Computed values

Calculations on an N atom (in C16H41HfN4; bonded to 2 C and Hf; N-C 1.46 to 1.47 Å, N-Hf 2.03 Å) of reacted Hf(NEt2)4 (turned into C16H41HfN4 (with H from the slab, on O)) on hydroxylated monoclinic ZrO2(-111), with 4.5 bridging OH per nm² (coverage 0.56 per nm²) with r2SCAN+rVV10 (remark: other products may be lower) yield a perpendicular height above the outermost heavy atom of the adsorbate-free substrate of 3.4 Å.